| Formula | Symmetry | Functional | Result |
|---|---|---|---|
| LiTmF4 | P2_1/m, No. 11 | DFT-r2SCAN | formation enthalpy -4.05 eV per atom |
| MnTcO4 | Cmmm | DFT-r2SCAN | theoretical density 5.95 g/cm3; E_compound − E_competing phases 5 meV/atom; cohesive energy per atom 5.31 eV per atom |